Task: estimate the rev-vdW-DF2 result for an α-In2Se3-type In2Te3 bilayer with AbBcA BaCcB stacking and the fourfold-coordinated cations of both layers away from the interface (anion positions in capital letters, lowest atomic plane first) (remark: not checked against measurements; a layer's own planes slip at some shifts, so it may keep its form only by symmetry).
Answer: electrostatic potential step (vacuum above minus below) 64.8 mV, interlayer shear mode of rigid layers 12.3 cm-1, interlayer breathing mode of rigid layers 19.4 cm-1 and mean electrostatic potential at the upper layer's atoms minus the lower's 66.8 mV

Q: What does rev-vdW-DF2 give for an antiparallel bilayer of CdI2-type ZnBr2 on ZrS2 with AbC AcB stacking (stacking written from the bottom layer up, anion sites capitalized, lattice mismatch fully accommodated by strain) (remark: not checked against measurements)?
A: The electrostatic potential step (vacuum above minus below) is 117.1 mV, the interlayer shear mode of rigid layers is 16.6 cm-1 and the interlayer breathing mode of rigid layers is 34.4 cm-1.

Q: What does optB86b-vdW give for a bilayer of ZrSSe (S-Zr-Se from the bottom) in AbC AbC stacking (anion positions in capital letters, lowest atomic plane first) (remark: not checked against measurements)?
A: The electrostatic potential step (vacuum above minus below) is -43.7 mV, the interlayer shear mode of rigid layers is 19.1 cm-1 and the interlayer breathing mode of rigid layers is 36.5 cm-1.

Q: What does r²SCAN+rVV10 give for an antiparallel-stacked MgBr2 bilayer in the AbC AcB configuration (anion positions in capital letters, lowest atomic plane first) (remark: not checked against measurements)?
A: The electrostatic potential step (vacuum above minus below) is -4.8 mV, the mean electrostatic potential at the upper layer's atoms minus the lower's is -4.3 mV and the electron transfer from the lower layer to the upper is 0.04 ×10¹² cm⁻².